[HSE06-D3(BJ)//r²SCAN+rVV10] amorphous Si3N4 film surface with NH2 and NH site densities of 4.3 and 4.3 nm⁻², respectively, MoCl5 adsorbed on a full inhibitor layer of 2,2,6,6-tetramethyl-3,5-heptanedione (enol) (bound by Hthd + NH2* → C11H19O2* + NH3; 1.7 per nm²), less one molecule per cell,, 1.16 nm² supercell (remark: not checked against measurements; its electronic state is in doubt; one patch of a glass that a learned potential made; the adsorbed precursor is ionized, so this holds only at about one per cell; the reference layer relaxed to a lower form; the slab has a lower form): adsorption energy for molecular (undissociated) adsorption, negative if favorable = -1.08 eV
[r²SCAN+rVV10] bare platinum(111), MoCl5 adsorbed on a full inhibitor layer of trimethoxy(propyl)silane (bound by Si(nPr)(OMe)3 → SiC6H15O3* + ½ H2; 1.8 per nm²), less one molecule per cell,, 1.67 nm² supercell (remark: not checked against measurements): adsorption energy for molecular (undissociated) adsorption, negative if favorable = -3.69 eV
[HSE06-D3(BJ)//r²SCAN+rVV10] OH-terminated amorphous SiO2 (4.1 OH nm⁻²), CF3COOH adsorbed, 1.45 nm² supercell (remark: not checked against measurements; one patch of a glass that a learned potential made; the slab has a lower form): adsorption energy for molecular (undissociated) adsorption, negative if favorable = -0.98 eV
[r²SCAN+rVV10] pristine TiN(100), RuO4 adsorbed on a full inhibitor layer of ethanol (bound by EtOH → C2H5O* + ½ H2; 6.7 per nm²), 1.78 nm² supercell (remark: not checked against measurements; its electronic state is in doubt; the adsorbed precursor is ionized, so this holds only at about one per cell): adsorption energy for molecular (undissociated) adsorption, negative if favorable = -1.09 eV
[r²SCAN+rVV10] bare NiSi(010) surface, indexed in Pnma with b as the shortest axis, HfCl4 adsorbed on a full inhibitor layer of aniline (bound by aniline → C6H6N* + H*; 2.7 per nm²), less one molecule per cell,, 1.13 nm² supercell (remark: not checked against measurements; the slab has a lower form): adsorption energy for molecular (undissociated) adsorption, negative if favorable = -1.37 eV
[rev-vdW-DF2//r²SCAN+rVV10] bare tungsten(110), MoCl5 adsorbed on a full inhibitor layer of acetylacetone (enol) (bound by Hacac → C5H7O2* + ½ H2; 2.7 per nm²), 1.48 nm² supercell (remark: not checked against measurements; the inhibitors move aside, over an unknown barrier): adsorption energy for molecular (undissociated) adsorption, negative if favorable = -1.18 eV
[optB88-vdW//r²SCAN+rVV10] bare ruthenium(0001), (cyclopentadienyl)tris(dimethylamido)hafnium adsorbed on a full inhibitor layer of trimethoxy(propyl)silane (bound by Si(nPr)(OMe)3 → SiC6H15O3* + ½ H2; 1.9 per nm²), less one molecule per cell,, 1.57 nm² supercell (remark: not checked against measurements): adsorption energy for molecular (undissociated) adsorption, negative if favorable = -1.78 eV
[optB88-vdW//r²SCAN+rVV10] OH-terminated amorphous HfO2 (6.7 OH nm⁻²), tetrakis(tert-butoxo)hafnium adsorbed on a full inhibitor layer of butanethiol (bound by BuSH + OH* → C4H9S* + H2O; 3.3 per nm²), less one molecule per cell,, 1.19 nm² supercell (remark: not checked against measurements; crowded by its periodic images; one patch of a glass that a learned potential made): adsorption energy for molecular (undissociated) adsorption, negative if favorable = -1.43 eV
[optB88-vdW//r²SCAN+rVV10] bare molybdenum(110), MoOCl4 adsorbed on a full inhibitor layer of bis(dimethylamino)dimethylsilane (bound by SiMe2(NMe2)2 → SiC6H17N2* + ½ H2; 2.0 per nm²), less one molecule per cell,, 1.54 nm² supercell (remark: not checked against measurements): adsorption energy for molecular (undissociated) adsorption, negative if favorable = -6.03 eV
[r²SCAN+rVV10] OH-terminated amorphous Al2O3 (7.2 OH nm⁻²), H2O adsorbed on a full inhibitor layer of acetylacetone (enol) (bound by Hacac + OH* → C5H7O2* + H2O; 3.6 per nm²), 1.11 nm² supercell (remark: this method missed its lab check on layers' densities and losses; one patch of a glass that a learned potential made; the slab has a lower form): adsorption energy for molecular (undissociated) adsorption, negative if favorable = -0.89 eV
[r²SCAN+rVV10] Cu2O(100) with a bridging OH density of 5.6 nm⁻², as a model of the native oxide on Cu, H2O adsorbed on a full inhibitor layer of butanethiol (bound by BuSH + OH* → C4H9S* + H2O; 5.6 per nm²), 1.43 nm² supercell (remark: this method missed its lab check on layers' densities and losses): adsorption energy for molecular (undissociated) adsorption, negative if favorable = -0.15 eV
[optB88-vdW//r²SCAN+rVV10] OH-terminated amorphous TiO2 (4.1 OH nm⁻²), butanal adsorbed, 1.46 nm² supercell (remark: not checked against measurements; one patch of a glass that a learned potential made): adsorption energy for molecular (undissociated) adsorption, negative if favorable = -1.24 eV